First-principles data

Q: What does r2SCAN with a full core hole give for an O atom (of a hydroxyl; neighbours Ga at 2.06 Å (which has 5 O), Zn at 2.14 Å (5 O), In at 2.17 Å (6 O); H at 0.964 Å; 0.96 Å from the defect) at interstitial H (charge +1; as a hydroxyl; nearest metals Ga at 2.3 Å, In at 2.5 Å, Ga at 2.5 Å, Zn at 2.6 Å and Ga at 2.7 Å) in amorphous InGaZnO4 quenched at 270 K/ps (spectrum broadened by 1 eV, photon energies calibrated using the experimental ZnO peak) (remark: such values missed their lab check; a learned potential made the glass)?
A: The onset energy of the oxygen K-edge NEXAFS spectrum at the 0.25 Mb level is 533.60 eV, the O K-edge XAS centroid (528–548 eV) is 539.63 eV, the energy of the 1st of 3 peaks in the oxygen K-edge X-ray absorption spectrum is 535.5 eV, the E_peak (O K-edge XAS, 2nd of 3 peaks) is 541.2 eV and the O K-edge XANES peak position (peak 3 of 3) is 544.7 eV.